Relaxed structures from a DFT study of a free-standing 0.48 nm diameter [0001] nanowire of NbSi2 (P6222); 8 atoms per repeat

They can include metastable forms, forms that only their symmetry keeps from distorting, and reference structures, such as a clean host or a free molecule. Many lattices were held, and may come from another functional.

A wire (3 Nb and 5 Si atoms), relaxed in PBEsol:
8
Lattice="6.5891 0 0 0 14.9 0 0 -7.45 12.9038" pbc="T F F"
Si 1.65 2.924 4.94
Si 5.519 3.31 5.229
Si 3.533 4.774 5.478
Nb 0.833 4.885 6.254
Nb 3.492 2.484 6.629
Si 1.091 2.753 7.58
Nb 5.325 3.936 7.654
Si 2.808 4.735 7.85

A wire (3 Nb and 5 Si atoms), relaxed in PBEsol:
8
Lattice="6.5891 0 0 0 14.9 0 0 -7.45 12.9038" pbc="T F F"
Si 1.229 2.78 5.166
Si 5.491 3.725 5.185
Si 3.164 4.67 5.166
Nb 3.502 2.534 6.449
Nb 0.891 4.916 6.449
Si 1.312 2.737 7.746
Nb 5.491 3.725 7.707
Si 3.081 4.713 7.746

A wire (3 Nb and 5 Si atoms), relaxed in r2SCAN:
8
Lattice="6.5891 0 0 0 14.9 0 0 -7.45 12.9038" pbc="T F F"
Si 1.644 2.907 4.943
Si 5.487 3.322 5.222
Si 3.564 4.794 5.493
Nb 0.825 4.883 6.228
Nb 3.492 2.464 6.618
Si 1.107 2.763 7.589
Nb 5.324 3.934 7.68
Si 2.808 4.734 7.842

A wire (3 Nb and 5 Si atoms, spin-polarized), relaxed in r2SCAN:
8
Lattice="6.5891 0 0 0 14.9 0 0 -7.45 12.9038" pbc="T F F"
Si 1.117 2.719 4.849
Si 5.544 2.746 5.542
Si 4.74 5.064 5.719
Nb 3.156 2.999 6.333
Nb 0.642 4.833 6.401
Si 0.736 2.418 7.296
Si 3.062 5.204 7.546
Nb 5.254 3.816 7.93
